| Compound | Space group | Case | Method | Remark | Smallest-magnitude principal value of the ¹¹¹Cd hyperfine tensor [MHz] | Principal component of the ¹¹¹Cd A tensor intermediate in absolute value [MHz] | Largest-magnitude principal value of the ¹¹¹Cd hyperfine tensor [MHz] |
|---|---|---|---|---|---|---|---|
| beta-Ga2O3 | C2/m | Cd on Ga's site, charge +1, spin 1, on the Ga site with 6 O at a mean 2.00 Å, about Cs symmetry, nucleus: Cd with 6 O at 2.06 to 2.20 Å, part of the defect, 2.17 Å from the atom with the most spin | HSE06 | the isotropic part lacks core polarization | 499 | 507 | 531 |
| wurtzite GaN | - | (Cd_{Ga}–Cd_{Ga}) defect complex, charge -1, spin 1/2, about Cs symmetry, nucleus: Cd with 4 N at 2.15 to 2.19 Å, part of the defect, 2.19 Å from the atom with the most spin, the higher in isotropic coupling's size of 2 such | HSE06 | the isotropic part lacks core polarization | 199 | 276 | 300 |